At the r2SCAN with semicore states level, a Ga atom (bonded to 4 O at 1.83 to 1.85 Å) in amorphous In-Ga-Zn-O (In:Ga:Zn = 2:3:1) (defect-free, melt-quenched sample 6) (remark: such values missed their lab check; a learned potential made the glass) shows a ⁷¹Ga quadrupolar coupling constant C_Q of -9.3 MHz.
At the r2SCAN ΔSCF on r2SCAN+rVV10 geometries level, a surface O atom (bonded to 2 Hf, and to C of the adsorbate; 0.9 Å below the adsorbate-free surface's top heavy atom) beside intact adsorbed CF2 on hydroxylated (1̄11) surface of monoclinic HfO₂ with 2.3 terminal and 2.3 bridging OH groups per nm² (at a coverage of 0.76/nm²) (remark: its lab check passed, but had no case like this; at best metastable, as a reacted form is lower; a bond of the surface opens) shows a binding energy Eb of the oxygen 1s level with respect to the vacuum level of the surface without adsorbates (calibrated to one measured line) of 536.88 eV, an O 1s binding energy shift relative to the substrate peak of 1.67 eV, an O 1s BE shift from the substrate line (initial-state part only) of 1.08 eV and a final-state (screening) contribution to the O 1s binding energy shift from the substrate line of 0.59 eV.
At the r2SCAN meta-GGA level, an extra nickel atom in a low-density model of amorphous SiO₂ (0 charge state, average over supercells) (remark: the glass is a bond-switching model) shows a Bader charge of nickel (Ni) at the saddle point of the diffusion hop of 0.12 e, a M_tot (migration transition state) of 0.0 Bohr magnetons, a dNN(Ni) at the migration transition state of 1.83 Å and a strain energy of the amorphous host at the migration saddle point of 1.83 eV.
At the PBE0-D3(BJ) on r2SCAN+rVV10 geometries level, the reaction Si-O + HCl → Si-Cl + H-O of one molecule with one Si-O bond in amorphous-phase Hf₂Si₂O₅N₂ (at one 1.6 Å bond picked for a low transition state and for a low product, with the attacked Si bonded to 3 O and 1 N, and the leaving O to 1 Si and 1 Hf at an angle of 137° to the bond) (remark: barely checked against measurements; a learned potential made the glass; probably about 0.2 eV too low, to judge by coupled cluster on molecules; the search is unsure in glasses with a metal; includes the molecule's move from another atom, where it may react more easily; the attacked bond doesn't fully break; a higher saddle may lie on the way) shows a reaction barrier measured from the molecule's most stable state beside the bond of 0.39 eV.
At the PBE0-D3(BJ) on r2SCAN+rVV10 geometries level, the reaction Hf-O + HF → Hf-F + H-O of one molecule with one Hf-O bond in amorphous-phase La₂Hf₂O₇ (at one 2.3 Å bond picked as typical, with the attacked Hf bonded to 7 O, and the leaving O to 3 Hf and 2 La at angles of 80°, 93°, 99° and 159° to the bond) (remark: the same calculation in r2SCAN+rVV10 missed its lab check on reaction energies; a learned potential made the glass; other bonds change too; the search is unsure in glasses with a metal; the molecule falls apart with no barrier; the attacked bond doesn't fully break) shows a ΔEr with respect to the isolated gas molecule and the empty glass host (exothermic if < 0) of -0.05 eV.
At the r2SCAN-D4//ωB97X-D3(BJ) level, the gas-phase dissociative ionization e⁻ + P(OH)(OiPr)2 → P(OiPr)2 + OH⁺ + 2 e⁻ (remark: not checked against measurements) shows a thermochemical threshold at 0 K of 17.25 eV.
At the PBEsol on HSE06 geometries level, substitutional In on the Sn site adjacent to substitutional Sb on the Sn site (InSn–SbSn) in cassiterite (SnO₂) (charge +1, spin 1/2, about Cs symmetry, nucleus: Sb with 6 O at 1.96 to 2.01 Å, part of the defect, 5.08 Å from the atom with the most spin) shows an e²qQ/h for ¹²¹Sb of 57.1 MHz and an integrated spin magnetization in the atom's Voronoi volume of 0.000 electrons.
At the rev-vdW-DF2 level, CH₃CCH₂* → CH₂CCH₂* + H* on the Mo/Si-terminated (110) surface of tetragonal MoSi₂ (remark: not checked against measurements) shows a surface reaction energy ΔE, each adsorbate in its own cell of 0.03 eV.
At the HSE06 on r2SCAN geometries level, MgZnO₂(Pmc21):W_Mg 6.25%, 1.3×10²¹ cm⁻³ (ordered alloy, periodic neutral dopants, undoped r2SCAN lattice parameters, site sym. m, w/o SOC) (remark: not checked against measurements; another form is close in energy, and other methods may prefer it; the conduction band edge is ill-defined) shows a doping-induced shift of the lowest sublevel of the split Ec (minority spin, ↓) of -0.878 eV, a minority-spin spectral weight of the lowest CBM sublevel of 57 %, a change in energy with doping of the next-to-lowest level split from the bottom of the conduction band, for minority spin of 0.719 eV and a spectral weight of the next-to-lowest minority-spin level formed by the splitting of the bottom of the conduction band of 41 %.
At the transition-state theory on HSE06-D3(BJ)//r2SCAN+rVV10 level, the reaction N-SiHCl2* + NH2 → N-SiCl2* + NH3 (hydrogen abstraction by a radical; following N-H* + SiHCl3 → N-SiHCl2* + HCl; the grafted Si is bonded to one NH of the surface) on (0001) surface of β-Si₃N₄ covered with NH₂ (6.0 nm⁻²) and NH (6.0 nm⁻²) (lateral cell size 1.50 nm²) (remark: not checked against measurements) shows a log10 surface reaction rate constant (s⁻¹, from the adsorbed state, 300 °C) of 10.9 and a log10 surface reaction rate constant (s⁻¹, from the adsorbed state, 400 °C) of 11.0.
According to HSE06 hybrid DFT, an As vacancy near the pseudomorphic In₀.₅Ga₀.₅P/GaAs(001) interface (7.7 Å inside the GaAs layer from interface no. 1, 4-fold Ga coordination) (remark: one site in one model; shallow levels aren't counted; the defect moves or rebonds away from this site) has a stable charge state at the VBM of GaAs of 1 e and a stable charge state for the Fermi level at the GaAs conduction band minimum of -3 e.
According to DFT (PBEsol), a phosphorus adatom on gold (100) (remark: the same calculation in r2SCAN+rVV10 missed its lab check on barriers) has an activation energy for adatom hopping along the easiest direction of 1.043 eV.